Simulation summary

[PBEsol on HSE06 geometries] wurtzite aluminum nitride (space group P6_3mc), Tc_Al, charge +1, spin 1/2, about Cs symmetry, nucleus: Al with 4 N at 1.87 to 1.91 Å, 3.16 Å from the atom with the most spin, mean of 2 alike (remark: the isotropic part lacks core polarization): ²⁷Al Fermi contact coupling A_iso = 17.7 MHz, ²⁷Al anisotropic hyperfine constant b (A∥ = a + 2b) = 1.89 MHz
[DD-PBE0 on HSE06 geometries] α-aluminum oxide, (Hf_Al–Hf_Al) defect complex, charge 0, spin 1, about Ci symmetry, nucleus: Al with 6 O at 1.84 to 2.01 Å, 3.57 Å from the atom with the most spin, mean of 2 alike (remark: the ground state is unsure; the isotropic part lacks core polarization): ²⁷Al Fermi contact coupling A_iso = 6.04 MHz, ²⁷Al anisotropic hyperfine constant b (A∥ = a + 2b) = 0.44 MHz